amorphous In-Ga-Zn-O (In:Ga:Zn = 1:1:4), interstitial H (charge -1; with two electrons trapped on metals) by r2SCAN (remark: not checked against measurements; a learned potential made the glass; with the core hole its sign may differ; most sites may ionize in a larger cell; some sites aren't minima in HSE06; some sites include a lasting rearrangement of the glass; most sites are probably less stable than at charge +1) -> site-to-site 1σ variation in the initial-state O 1s CLS for 26 sites, each an average over O within 4 Å of the defect other than hydroxyl O, relative to the same atoms without the defect 0.11 eV